Relaxed structures from a DFT study of As substituting for Si at the Σ3 (112)[1-10] symmetric tilt grain boundary in diamond-cubic Si

They can include metastable forms and reference structures, such as a clean host or a free molecule. Learned potentials proposed many of the starting structures, and made any amorphous part.

A periodic cell (AsSi223, net moment 0.3 μB), relaxed in r2SCAN:
224
Lattice="11.549 9.4297 0 -3.8497 9.4297 0 0 0 31.8957" pbc="T T T"
Si -2.779 10.25 0.083
Si 0.859 10.247 0.082
Si 8.559 10.247 0.082
Si 4.921 10.25 0.083
Si 2.888 11.466 0.442
Si 10.587 11.466 0.442
Si -0.959 11.703 0.494
Si 6.741 11.703 0.493
Si 0.895 6.32 1.678
Si 4.88 6.322 1.675
Si -2.187 8.617 1.718
Si 0.268 8.618 1.727
Si 5.512 8.617 1.719
Si 7.966 8.618 1.727
Si 4.744 15.75 1.678
Si 8.73 15.751 1.674
Si -0.966 2.995 2.669
Si 2.889 3.181 2.69
Si 2.889 5.58 2.734
Si 2.884 12.425 2.669
Si 6.739 12.611 2.69
Si 6.738 15.01 2.734
Si -0.965 5.375 2.775
Si 2.885 14.805 2.775
Si 0.988 2.337 3.811
Si 0.935 11.765 3.823
Si 4.837 11.767 3.81
Si 8.634 11.765 3.823
Si -2.811 9.411 3.861
Si 0.878 9.41 3.884
Si 4.888 9.411 3.862
Si 8.576 9.409 3.883
Si 2.894 8.637 4.904
Si 6.743 18.067 4.902
Si -0.968 6.225 4.99
Si 6.731 6.224 4.99
Si 2.889 6.28 4.977
Si 6.738 15.71 4.977
Si -0.979 8.595 5.079
Si 6.72 8.595 5.08
Si 0.964 3.122 6.021
Si 0.956 12.545 6.04
Si 8.655 12.545 6.039
Si 4.814 12.551 6.021
Si 0.97 5.474 6.088
Si 4.8 5.47 6.101
Si 4.819 14.903 6.088
Si 8.65 14.9 6.101
Si -0.955 2.341 7.127
Si -0.975 11.755 7.135
Si 2.894 11.772 7.128
Si 6.725 11.755 7.135
Si 2.905 9.411 7.169
Si 10.604 9.41 7.167
Si -0.985 9.395 7.281
Si 6.715 9.395 7.281
Si 4.803 6.248 8.33
Si 0.966 6.261 8.31
Si 0.983 8.611 8.293
Si 8.683 8.61 8.292
Si 4.816 15.69 8.309
Si 8.653 15.678 8.33
Si -2.913 8.598 8.389
Si 4.787 8.598 8.392
Si -0.949 3.128 9.335
Si 2.869 3.125 9.339
Si 2.899 12.559 9.335
Si 6.72 12.553 9.338
Si -0.955 5.495 9.443
Si 2.894 14.926 9.443
Si 2.875 5.49 9.454
Si 6.725 14.918 9.452
Si 0.958 2.272 10.411
Si 0.962 11.744 10.364
Si 4.807 11.702 10.409
Si 8.662 11.742 10.362
Si 0.974 9.401 10.502
Si 8.677 9.4 10.501
Si -2.9 9.368 10.651
Si 4.799 9.37 10.656
Si -0.935 6.297 11.686
Si 2.85 6.299 11.694
Si 6.767 6.298 11.687
Si -0.893 8.661 11.75
Si 6.703 15.727 11.692
Si 2.813 8.663 11.777
Si 6.811 8.663 11.751
Si 10.516 8.661 11.777
Si 0.957 12.626 12.494
Si 8.659 12.625 12.491
Si 0.957 3.005 12.597
Si 4.807 12.437 12.594
Si 0.957 5.365 12.732
Si 4.809 5.518 12.71
Si 4.809 14.797 12.731
Si 8.659 14.944 12.711
Si 2.959 2.431 13.718
Si 2.805 11.866 13.718
Si 6.808 11.864 13.716
Si 10.504 11.862 13.719
Si -0.282 9.57 13.912
Si 2.18 9.581 13.917
Si 7.429 9.578 13.908
Si 9.892 9.574 13.921
Si 0.957 5.28 15.069
Si 4.805 5.429 15.062
Si 4.81 14.712 15.069
Si 8.657 14.863 15.061
Si -1.014 4.033 15.474
Si 2.926 4.03 15.474
Si 2.839 13.467 15.472
Si 6.779 13.461 15.472
Si -0.865 8.611 16.026
Si 2.761 8.626 16.025
Si 6.848 8.627 16.025
Si 10.476 8.613 16.03
Si 4.804 7.439 16.314
Si 0.955 7.158 16.437
Si 8.656 7.16 16.438
Si -2.893 7.391 16.39
Si -1.037 3.11 17.625
Si 2.931 3.1 17.624
Si 2.83 12.538 17.62
Si 6.803 12.541 17.626
Si -0.273 10.241 17.678
Si 7.433 10.249 17.675
Si 9.883 10.244 17.667
Si 2.176 10.252 17.669
Si 0.952 6.244 18.629
As 4.815 6.421 18.616
Si 4.815 15.675 18.631
Si 8.661 15.863 18.616
Si 0.948 3.849 18.689
Si 4.803 3.958 18.746
Si 4.812 13.279 18.69
Si 8.659 13.485 18.726
Si -0.937 7.099 19.774
Si 2.81 7.116 19.79
Si 6.814 7.12 19.808
Si -0.878 9.453 19.837
Si 2.82 9.463 19.806
Si 6.812 9.467 19.83
Si 10.507 9.452 19.811
Si 6.709 16.529 19.763
Si 0.953 0.796 20.855
Si 0.955 3.15 20.931
Si 4.805 10.233 20.864
Si 4.812 12.587 20.935
Si 8.664 12.637 20.94
Si 0.98 10.25 21.04
Si 8.675 10.267 21.03
Si 0.965 12.612 20.974
Si 2.873 3.951 22.044
Si -0.959 6.313 21.989
Si 2.888 6.3 21.984
Si 6.736 6.309 22.007
Si 6.731 13.392 22.041
Si 6.735 15.74 21.971
Si -0.956 3.96 22.052
Si 2.897 13.387 22.06
Si -2.897 7.093 23.076
Si 0.967 7.102 23.084
Si 4.8 7.096 23.084
Si 8.674 7.108 23.082
Si -2.907 9.452 23.119
Si 4.792 9.457 23.127
Si 0.987 9.458 23.242
Si 8.681 9.467 23.231
Si -0.984 10.25 24.242
Si 6.715 10.255 24.244
Si -0.956 3.185 24.282
Si 2.882 3.17 24.265
Si 2.911 10.266 24.348
Si 10.609 10.266 24.34
Si 2.895 12.613 24.288
Si 6.732 12.604 24.261
Si 0.98 6.305 25.289
Si 4.798 6.304 25.29
Si 4.828 15.74 25.288
Si 8.648 15.735 25.284
Si 0.972 3.941 25.405
Si 4.802 3.939 25.395
Si 4.824 13.375 25.404
Si 8.652 13.369 25.393
Si -0.963 7.122 26.308
Si 6.736 7.124 26.311
Si 2.888 7.163 26.36
Si 6.74 16.594 26.358
Si -0.977 9.463 26.451
Si 6.722 9.465 26.452
Si 2.898 9.494 26.61
Si 10.597 9.495 26.605
Si 0.995 3.134 27.644
Si 0.931 12.566 27.638
Si 4.845 12.566 27.643
Si 8.63 12.567 27.636
Si -2.816 10.201 27.728
Si 0.887 10.201 27.704
Si 4.884 10.203 27.729
Si 8.587 10.203 27.703
Si -0.961 6.237 28.437
Si 6.738 6.238 28.439
Si 2.889 6.427 28.545
Si 6.739 15.858 28.543
Si -0.963 3.918 28.659
Si 2.889 4.068 28.681
Si 2.887 13.349 28.659
Si 6.739 13.499 28.681
Si -2.808 7 29.664
Si 0.886 7 29.664
Si 4.891 7 29.666
Si 4.737 16.43 29.664
Si -2.192 9.288 29.873
Si 0.272 9.289 29.865
Si 5.509 9.288 29.874
Si 7.973 9.29 29.864
Si -0.962 3.997 31.009
Si 2.888 4.15 31.018
Si 2.888 13.428 31.009
Si 6.738 13.581 31.018
Si 0.917 5.399 31.42
Si 4.859 5.398 31.419
Si 4.767 14.829 31.42
Si 8.709 14.828 31.418

A periodic cell (AsSi223, net moment 0.3 μB), relaxed in r2SCAN:
224
Lattice="11.549 9.4297 0 -3.8497 9.4297 0 0 0 31.8957" pbc="T T T"
Si 0.857 10.249 0.087
Si 8.557 10.249 0.087
Si -2.78 10.251 0.089
Si 4.919 10.251 0.088
Si 2.886 11.468 0.447
Si 10.586 11.468 0.449
Si -0.96 11.704 0.5
Si 6.738 11.704 0.5
Si 0.894 6.322 1.683
Si 4.879 6.322 1.68
Si -2.187 8.617 1.725
Si 0.266 8.619 1.733
Si 5.511 8.617 1.724
Si 7.966 8.619 1.733
Si 4.744 15.752 1.682
Si 8.729 15.752 1.68
Si -0.965 2.996 2.677
Si 2.888 3.182 2.697
Si 2.888 5.58 2.74
Si 2.884 12.426 2.675
Si 6.737 12.611 2.697
Si 6.737 15.01 2.74
Si -0.964 5.376 2.78
Si 2.885 14.806 2.778
Si 0.989 2.336 3.82
Si 0.934 11.765 3.828
Si 4.836 11.765 3.818
Si 8.634 11.765 3.828
Si -2.812 9.41 3.868
Si 0.877 9.41 3.891
Si 4.888 9.41 3.868
Si 8.578 9.411 3.89
Si 2.894 8.635 4.908
Si 6.743 18.064 4.909
Si -0.969 6.223 4.996
Si 6.731 6.224 4.994
Si 2.888 6.28 4.982
Si 6.738 15.709 4.983
Si -0.979 8.593 5.085
Si 6.721 8.593 5.084
Si 0.965 3.122 6.032
Si 0.956 12.544 6.045
Si 8.656 12.544 6.044
Si 4.815 12.55 6.03
Si 0.97 5.472 6.093
Si 4.801 5.47 6.102
Si 4.819 14.9 6.091
Si 8.65 14.898 6.105
Si -0.955 2.338 7.132
Si -0.969 11.747 7.138
Si 2.892 11.765 7.132
Si 6.727 11.75 7.139
Si 2.905 9.407 7.175
Si 10.603 9.407 7.175
Si -0.986 9.391 7.288
Si 6.716 9.392 7.286
Si 4.803 6.246 8.33
Si 0.962 6.255 8.316
Si 0.983 8.61 8.295
Si 8.683 8.607 8.296
Si 4.819 15.687 8.312
Si 8.652 15.674 8.333
Si -2.914 8.591 8.396
Si 4.788 8.593 8.393
Si -0.953 3.122 9.339
Si 2.85 3.125 9.342
Si 6.721 12.547 9.342
Si 2.918 12.562 9.339
Si -0.958 5.486 9.445
Si 2.895 14.923 9.44
Si 2.876 5.484 9.45
Si 6.725 14.912 9.456
Si 0.963 11.713 10.304
Si 0.951 2.261 10.411
Si 4.816 11.691 10.411
Si 8.659 11.732 10.368
Si 0.976 9.377 10.516
Si 8.674 9.39 10.506
Si -2.904 9.36 10.66
Si 4.804 9.36 10.659
Si -0.94 6.286 11.686
Si 2.84 6.282 11.689
Si 6.776 6.286 11.682
Si 6.705 15.722 11.693
Si -0.893 8.649 11.755
Si 2.821 8.649 11.785
Si 6.809 8.655 11.76
Si 10.51 8.653 11.782
As 0.957 12.619 12.487
Si 8.658 12.622 12.493
Si 0.943 3.001 12.591
Si 4.819 12.433 12.592
Si 0.95 5.359 12.733
Si 4.811 5.562 12.728
Si 4.812 14.79 12.734
Si 8.658 14.939 12.713
Si 2.912 2.409 13.747
Si 2.851 11.843 13.747
Si 6.812 11.86 13.724
Si 10.501 11.861 13.725
Si -0.272 9.557 13.908
Si 2.182 9.56 13.918
Si 7.424 9.57 13.916
Si 9.887 9.571 13.924
Si 0.95 5.282 15.067
Si 4.808 5.426 15.078
Si 4.815 14.713 15.069
Si 8.657 14.862 15.061
Si -1.017 4.035 15.471
Si 2.924 4.039 15.471
Si 2.843 13.471 15.471
Si 6.781 13.462 15.472
Si -0.865 8.617 16.032
Si 2.773 8.616 16.034
Si 6.84 8.617 16.029
Si 10.473 8.613 16.032
Si 0.953 7.16 16.44
Si 8.654 7.159 16.444
Si -2.894 7.394 16.389
Si 4.81 7.403 16.393
Si -1.036 3.112 17.622
Si 2.949 3.113 17.625
Si 2.816 12.543 17.622
Si 6.801 12.543 17.627
Si -0.272 10.247 17.676
Si 7.428 10.247 17.678
Si 9.882 10.247 17.668
Si 2.181 10.25 17.668
Si 0.954 6.252 18.638
Si 4.811 6.439 18.62
Si 4.805 15.681 18.64
Si 8.661 15.868 18.617
Si 0.953 3.853 18.681
Si 4.809 4.059 18.72
Si 4.808 13.283 18.683
Si 8.659 13.488 18.723
Si -0.941 7.099 19.772
Si 2.855 7.098 19.758
Si 6.761 7.099 19.773
Si -0.883 9.455 19.833
Si 2.806 9.453 19.811
Si 6.817 9.455 19.834
Si 10.504 9.452 19.811
Si 6.707 16.527 19.759
Si 0.95 0.796 20.853
Si 0.956 3.153 20.925
Si 4.801 10.226 20.854
Si 0.963 12.639 20.937
Si 4.805 12.583 20.926
Si 8.663 12.639 20.939
Si 0.973 10.269 21.029
Si 8.673 10.269 21.03
Si 2.875 3.96 22.036
Si -0.96 6.318 21.99
Si 2.88 6.313 21.97
Si 6.738 6.318 21.99
Si 6.725 13.39 22.037
Si 6.73 15.742 21.97
Si -0.956 3.964 22.05
Si 2.893 13.393 22.05
Si 0.97 7.108 23.085
Si 4.799 7.091 23.077
Si 8.669 7.108 23.085
Si -2.911 9.453 23.119
Si 4.788 9.452 23.12
Si 8.649 16.521 23.077
Si 0.98 9.469 23.232
Si 8.679 9.468 23.232
Si -0.989 10.254 24.243
Si 6.711 10.253 24.243
Si -0.959 3.186 24.28
Si 2.878 3.174 24.259
Si 2.907 10.266 24.343
Si 10.606 10.266 24.343
Si 2.89 12.615 24.28
Si 6.727 12.603 24.259
Si 0.974 6.31 25.289
Si 4.793 6.305 25.286
Si 4.824 15.74 25.289
Si 8.643 15.735 25.285
Si 0.969 3.945 25.403
Si 4.799 3.937 25.394
Si 4.818 13.374 25.403
Si 8.649 13.367 25.393
Si -0.968 7.121 26.312
Si 6.731 7.121 26.312
Si 2.886 7.162 26.362
Si 6.736 16.591 26.361
Si -0.982 9.464 26.453
Si 6.717 9.464 26.452
Si 2.894 9.494 26.608
Si 10.594 9.494 26.607
Si 0.992 3.137 27.644
Si 0.927 12.566 27.638
Si 4.841 12.566 27.644
Si 8.627 12.566 27.638
Si -2.82 10.202 27.73
Si 0.883 10.201 27.705
Si 4.88 10.202 27.73
Si 8.583 10.201 27.705
Si -0.965 6.237 28.442
Si 6.734 6.238 28.441
Si 2.886 6.428 28.547
Si 6.736 15.857 28.547
Si -0.966 3.918 28.662
Si 2.886 4.068 28.684
Si 2.884 13.348 28.662
Si 6.736 13.497 28.684
Si -2.811 7.001 29.669
Si 0.883 7.001 29.667
Si 4.888 7.001 29.669
Si 4.733 16.43 29.667
Si -2.194 9.29 29.877
Si 0.27 9.29 29.869
Si 5.505 9.29 29.877
Si 7.97 9.291 29.868
Si -0.964 3.998 31.013
Si 2.886 4.152 31.022
Si 2.886 13.428 31.013
Si 6.736 13.581 31.022
Si 0.915 5.401 31.424
Si 4.857 5.4 31.423
Si 4.765 14.83 31.423
Si 8.707 14.829 31.424

A periodic cell (AsSi223, net moment 0.3 μB), relaxed in r2SCAN:
224
Lattice="11.549 9.4297 0 -3.8497 9.4297 0 0 0 31.8957" pbc="T T T"
Si -2.78 10.247 0.085
Si 0.857 10.244 0.083
Si 4.918 10.247 0.085
Si 8.556 10.244 0.083
Si 2.886 11.464 0.443
Si 10.585 11.463 0.442
Si -0.96 11.7 0.495
Si 6.739 11.7 0.495
Si 0.893 6.316 1.68
Si 4.878 6.317 1.676
Si -2.188 8.612 1.72
Si 0.266 8.613 1.729
Si 5.51 8.613 1.72
Si 7.965 8.614 1.729
Si 4.742 15.746 1.68
Si 8.728 15.746 1.676
Si -0.968 2.989 2.67
Si 2.888 3.176 2.693
Si 2.888 5.575 2.737
Si 2.882 12.419 2.671
Si 6.737 12.606 2.693
Si 6.737 15.005 2.736
Si -0.966 5.369 2.776
Si 2.883 14.8 2.776
Si 0.986 2.33 3.812
Si 0.934 11.759 3.827
Si 4.835 11.761 3.813
Si 8.632 11.759 3.826
Si -2.812 9.405 3.863
Si 0.876 9.403 3.887
Si 4.887 9.405 3.864
Si 8.575 9.403 3.887
Si 2.892 8.631 4.907
Si 6.742 18.06 4.905
Si -0.969 6.216 4.992
Si 6.729 6.217 4.992
Si 2.888 6.274 4.981
Si 6.737 15.703 4.979
Si -0.981 8.585 5.081
Si 6.718 8.587 5.082
Si 0.964 3.113 6.024
Si 0.955 12.537 6.045
Si 4.812 12.544 6.025
Si 8.653 12.537 6.044
Si 0.969 5.466 6.091
Si 4.799 5.463 6.105
Si 4.818 14.895 6.09
Si 8.649 14.892 6.104
Si -0.976 11.743 7.136
Si 6.722 11.746 7.138
Si 2.893 11.764 7.134
Si 10.593 11.763 7.129
Si 2.903 9.403 7.174
Si 10.604 9.402 7.171
Si -0.986 9.384 7.282
Si 6.712 9.386 7.284
Si 4.802 6.239 8.335
Si 0.965 6.25 8.312
Si 0.981 8.601 8.297
Si 8.681 8.602 8.294
Si 4.815 15.681 8.312
Si 8.653 15.668 8.333
Si -2.914 8.588 8.394
Si 4.785 8.589 8.396
Si -0.949 3.12 9.337
Si 2.865 3.111 9.338
Si 6.717 12.543 9.342
Si 2.899 12.55 9.344
Si -0.955 5.486 9.445
Si 2.894 14.918 9.445
Si 2.873 5.472 9.451
Si 6.723 14.906 9.453
Si 0.955 2.263 10.414
Si 0.96 11.733 10.366
Si 4.804 11.693 10.418
Si 8.662 11.734 10.363
Si 0.975 9.392 10.506
Si 8.676 9.392 10.502
Si -2.901 9.361 10.659
Si 4.798 9.361 10.661
Si -0.931 6.29 11.687
Si 2.848 6.284 11.691
Si 6.768 6.295 11.687
Si 6.706 15.719 11.693
Si -0.892 8.653 11.754
Si 2.813 8.651 11.778
Si 6.811 8.659 11.754
Si 10.512 8.654 11.781
Si 0.943 12.623 12.496
Si 8.663 12.622 12.489
Si 0.954 2.997 12.599
Si 4.82 12.429 12.606
Si 0.958 5.357 12.734
Si 4.81 5.51 12.702
Si 4.81 14.788 12.725
Si 8.662 14.939 12.71
Si 2.953 2.429 13.721
Si 2.8 11.815 13.657
Si 6.822 11.862 13.719
Si 10.501 11.857 13.719
Si 2.177 9.543 13.919
Si -0.283 9.567 13.914
Si 7.425 9.571 13.913
Si 9.888 9.57 13.922
Si 4.74 5.458 15.05
Si 0.947 5.28 15.07
Si 4.872 14.743 15.06
Si 8.662 14.864 15.059
Si -1.02 4.027 15.471
Si 2.91 4.02 15.475
As 2.841 13.463 15.47
Si 6.798 13.451 15.475
Si -0.864 8.614 16.03
Si 2.775 8.6 16.026
Si 6.836 8.618 16.026
Si 10.476 8.615 16.03
Si 0.952 7.154 16.444
Si -2.893 7.393 16.392
Si 4.811 7.397 16.4
Si 8.655 7.17 16.455
Si -1.036 3.113 17.625
Si 2.942 3.114 17.631
Si 6.81 12.542 17.631
Si -0.279 10.247 17.676
Si 2.173 10.243 17.655
Si 7.429 10.243 17.679
Si 9.882 10.248 17.668
Si 2.812 12.526 17.687
Si 0.957 6.254 18.641
Si 4.805 6.447 18.623
Si 4.811 15.689 18.645
Si 8.659 15.869 18.619
Si 0.952 3.857 18.687
Si 4.793 4.071 18.722
Si 4.821 13.296 18.679
Si 8.662 13.489 18.728
Si -0.941 7.101 19.772
Si 2.852 7.106 19.761
Si 6.759 7.101 19.774
Si -0.887 9.456 19.834
Si 2.804 9.465 19.805
Si 6.816 9.456 19.836
Si 10.506 9.459 19.812
Si 6.71 16.534 19.764
Si 4.799 10.231 20.849
Si 0.95 0.802 20.855
Si 0.954 3.158 20.929
Si 0.962 12.642 20.936
Si 4.801 12.586 20.922
Si 8.662 12.641 20.942
Si 0.972 10.275 21.024
Si 8.674 10.272 21.03
Si 2.873 3.968 22.035
Si -0.962 6.322 21.989
Si 2.878 6.319 21.972
Si 6.737 6.323 21.991
Si 2.891 13.397 22.047
Si 6.723 13.396 22.035
Si 6.729 15.746 21.974
Si -0.958 3.968 22.053
Si 0.967 7.114 23.084
Si 4.797 7.097 23.076
Si 8.667 7.112 23.085
Si -2.912 9.457 23.12
Si 4.787 9.457 23.117
Si 8.648 16.526 23.078
Si 0.978 9.474 23.228
Si 8.678 9.471 23.232
Si -0.99 10.258 24.241
Si 6.709 10.257 24.241
Si -0.961 3.189 24.281
Si 2.877 3.178 24.256
Si 2.905 10.27 24.34
Si 10.605 10.269 24.343
Si 2.889 12.619 24.277
Si 6.725 12.607 24.256
Si 0.973 6.314 25.287
Si 4.792 6.309 25.284
Si 4.823 15.742 25.288
Si 8.642 15.738 25.285
Si 0.969 3.948 25.401
Si 4.798 3.942 25.39
Si 4.817 13.377 25.401
Si 8.646 13.37 25.391
Si -0.969 7.124 26.311
Si 6.73 7.125 26.311
Si 2.885 7.165 26.359
Si -0.982 9.466 26.449
Si 6.716 9.467 26.45
Si 6.735 16.594 26.36
Si 2.893 9.497 26.604
Si 10.592 9.496 26.606
Si 0.991 3.138 27.641
Si 0.927 12.567 27.634
Si 4.841 12.567 27.641
Si 8.626 12.567 27.635
Si -2.82 10.204 27.727
Si 0.882 10.203 27.702
Si 4.878 10.203 27.727
Si 8.582 10.202 27.702
Si -0.965 6.238 28.439
Si 6.733 6.238 28.439
Si 2.885 6.428 28.544
Si 6.735 15.858 28.545
Si -0.967 3.919 28.658
Si 2.885 4.068 28.68
Si 2.883 13.349 28.658
Si 6.734 13.498 28.681
Si -2.812 7 29.667
Si 0.883 6.999 29.665
Si 4.887 7 29.667
Si 4.732 16.429 29.665
Si -2.194 9.288 29.873
Si 0.27 9.289 29.864
Si 5.504 9.288 29.873
Si 7.968 9.289 29.864
Si -0.964 3.995 31.009
Si 2.886 4.148 31.018
Si 2.885 13.425 31.009
Si 6.735 13.578 31.018
Si 0.915 5.397 31.421
Si 4.856 5.396 31.419
Si 4.764 14.826 31.421
Si 8.706 14.825 31.419

A periodic cell (AsSi223, net moment 0.3 μB), relaxed in r2SCAN:
224
Lattice="11.549 9.4297 0 -3.8497 9.4297 0 0 0 31.8957" pbc="T T T"
Si 0.858 10.248 0.081
Si 8.558 10.247 0.08
Si -2.779 10.251 0.083
Si 4.92 10.251 0.083
Si 2.887 11.467 0.441
Si 10.587 11.467 0.441
Si -0.959 11.703 0.493
Si 6.74 11.703 0.493
Si 0.894 6.321 1.678
Si 4.88 6.321 1.674
Si -2.187 8.616 1.718
Si 0.267 8.618 1.728
Si 5.512 8.616 1.718
Si 7.967 8.618 1.727
Si 4.744 15.75 1.677
Si 8.73 15.751 1.674
Si -0.965 2.995 2.67
Si 2.889 3.181 2.691
Si 2.889 5.58 2.734
Si 2.884 12.424 2.669
Si 6.739 12.61 2.69
Si 6.738 15.009 2.733
Si -0.965 5.375 2.775
Si 2.885 14.805 2.775
Si 0.989 2.336 3.812
Si 0.935 11.765 3.824
Si 4.838 11.765 3.81
Si 8.634 11.765 3.824
Si -2.81 9.41 3.862
Si 0.878 9.409 3.885
Si 4.889 9.41 3.862
Si 8.577 9.409 3.884
Si 2.894 8.636 4.903
Si 6.744 18.064 4.903
Si -0.968 6.223 4.991
Si 6.731 6.223 4.991
Si 2.889 6.279 4.977
Si 6.739 15.708 4.976
Si -0.978 8.593 5.081
Si 6.721 8.593 5.08
Si 0.966 3.12 6.023
Si 0.956 12.544 6.042
Si 4.814 12.549 6.022
Si 8.657 12.543 6.042
Si 0.97 5.472 6.089
Si 4.801 5.469 6.102
Si 4.82 14.901 6.088
Si 8.65 14.899 6.101
Si -0.953 2.337 7.128
Si -0.973 11.753 7.138
Si 2.895 11.77 7.129
Si 6.726 11.753 7.135
Si 2.906 9.409 7.169
Si 10.605 9.406 7.169
Si -0.984 9.394 7.283
Si 6.716 9.393 7.281
Si 4.804 6.247 8.331
Si 0.966 6.257 8.311
Si 0.985 8.608 8.293
Si 8.684 8.607 8.293
Si 4.818 15.687 8.31
Si 8.653 15.675 8.33
Si -2.911 8.595 8.394
Si 4.788 8.596 8.392
Si -0.947 3.122 9.336
Si 2.87 3.121 9.345
Si 2.905 12.556 9.336
Si 6.721 12.551 9.338
Si -0.955 5.486 9.438
Si 2.895 14.922 9.441
Si 2.875 5.486 9.453
Si 6.726 14.916 9.454
Si 0.962 2.268 10.416
Si 0.964 11.74 10.364
Si 4.812 11.701 10.411
Si 8.662 11.739 10.362
Si 0.978 9.398 10.502
Si 8.676 9.396 10.501
Si -2.9 9.365 10.66
Si 4.804 9.369 10.655
Si -0.939 6.291 11.68
Si 2.85 6.3 11.692
Si 6.772 6.297 11.685
Si -0.886 8.657 11.749
Si 6.702 15.723 11.693
Si 2.817 8.662 11.776
Si 6.812 8.661 11.753
Si 10.512 8.657 11.779
Si 0.975 12.628 12.494
Si 8.655 12.625 12.489
Si 0.946 3.003 12.604
Si 4.814 12.432 12.597
Si 0.955 5.363 12.721
Si 4.811 5.515 12.7
Si 4.809 14.791 12.732
Si 8.659 14.942 12.71
Si -0.883 11.821 13.656
Si 2.815 11.866 13.719
Si 6.812 11.86 13.717
Si 10.496 11.861 13.719
Si -0.264 9.545 13.909
Si 2.195 9.576 13.918
Si 7.424 9.571 13.912
Si 9.887 9.57 13.923
Si 4.875 5.462 15.05
Si 0.89 5.316 15.055
Si 4.816 14.715 15.067
Si 8.652 14.863 15.058
Si -1.033 4.024 15.473
As 2.93 4.036 15.469
Si 2.857 13.455 15.473
Si 6.779 13.458 15.47
Si -0.868 8.606 16.022
Si 2.777 8.617 16.025
Si 6.842 8.618 16.027
Si 10.473 8.613 16.031
Si 8.654 7.159 16.443
Si -2.896 7.389 16.389
Si 4.811 7.407 16.4
Si 0.957 7.168 16.451
Si -1.043 3.113 17.626
Si 2.824 12.544 17.625
Si 6.801 12.545 17.626
Si 2.955 3.099 17.689
Si -0.266 10.242 17.663
Si 2.187 10.25 17.665
Si 9.881 10.246 17.668
Si 7.427 10.25 17.678
Si 0.95 6.259 18.641
Si 4.817 6.449 18.622
Si 4.804 15.683 18.639
Si 8.662 15.87 18.617
Si 0.941 3.866 18.678
Si 4.826 4.072 18.72
Si 4.811 13.285 18.686
Si 8.656 13.491 18.726
Si -0.944 7.107 19.772
Si 2.857 7.1 19.758
Si 6.764 7.106 19.776
Si -0.884 9.466 19.827
Si 2.807 9.455 19.809
Si 6.819 9.461 19.834
Si 10.504 9.453 19.81
Si 6.707 16.528 19.757
Si 0.949 0.801 20.848
Si 0.96 3.156 20.921
Si 4.802 10.229 20.852
Si 0.963 12.641 20.934
Si 4.809 12.585 20.928
Si 8.663 12.642 20.939
Si 0.973 10.273 21.023
Si 8.674 10.274 21.029
Si -0.954 3.971 22.045
Si 2.876 3.964 22.032
Si -0.96 6.324 21.989
Si 2.881 6.316 21.969
Si 6.74 6.322 21.991
Si 2.896 13.398 22.048
Si 6.726 13.394 22.038
Si 6.73 15.745 21.969
Si 0.97 7.113 23.082
Si 4.8 7.095 23.075
Si 8.67 7.112 23.083
Si -2.91 9.457 23.115
Si 4.789 9.455 23.117
Si 8.649 16.526 23.074
Si 0.981 9.472 23.226
Si 8.68 9.471 23.23
Si -0.987 10.257 24.238
Si 6.712 10.257 24.241
Si -0.957 3.19 24.275
Si 2.879 3.177 24.254
Si 2.907 10.269 24.339
Si 10.607 10.27 24.339
Si 2.891 12.619 24.276
Si 6.729 12.606 24.258
Si 0.976 6.313 25.285
Si 4.795 6.307 25.283
Si 4.825 15.742 25.286
Si 8.644 15.738 25.282
Si 0.971 3.948 25.398
Si 4.8 3.94 25.389
Si 4.819 13.377 25.399
Si 8.651 13.37 25.389
Si -0.967 7.124 26.308
Si 6.732 7.123 26.309
Si 2.887 7.164 26.358
Si -0.981 9.466 26.448
Si 6.718 9.466 26.448
Si 6.737 16.594 26.358
Si 2.895 9.496 26.603
Si 10.595 9.496 26.603
Si 0.993 3.138 27.639
Si 0.928 12.566 27.633
Si 4.842 12.567 27.64
Si 8.628 12.567 27.633
Si -2.818 10.204 27.725
Si 0.884 10.202 27.7
Si 4.88 10.204 27.725
Si 8.584 10.203 27.7
Si -0.964 6.239 28.437
Si 6.735 6.238 28.437
Si 2.887 6.429 28.543
Si 6.737 15.858 28.542
Si -0.965 3.92 28.657
Si 2.887 4.069 28.678
Si 2.884 13.349 28.657
Si 6.737 13.499 28.678
Si -2.811 7.002 29.665
Si 0.884 7.001 29.663
Si 4.889 7.001 29.665
Si 4.733 16.43 29.662
Si -2.193 9.29 29.872
Si 0.271 9.29 29.863
Si 5.506 9.29 29.871
Si 7.971 9.29 29.862
Si -0.963 3.998 31.007
Si 2.887 4.151 31.016
Si 2.886 13.427 31.007
Si 6.737 13.581 31.016
Si 0.916 5.4 31.419
Si 4.858 5.399 31.418
Si 4.765 14.829 31.418
Si 8.708 14.828 31.418
